- Al₆Te₅Se, two-dimensional (2D) nanosheet: DFT (PBEsol) enthalpy of mixing from the two-dimensional end members AlTe and AlSe of the same structure type 3.341 meV/atom
- ordered AlTe₀.₅Se₀.₅, two-dimensional (2D) nanosheet: DFT (PBEsol) enthalpy of mixing from the two-dimensional end members AlTe and AlSe of the same structure type 12.06 meV/atom
- Al₆TeSe₅, two-dimensional (2D) nanosheet: DFT (PBEsol) enthalpy of mixing from the two-dimensional end members AlTe and AlSe of the same structure type 5.216 meV/atom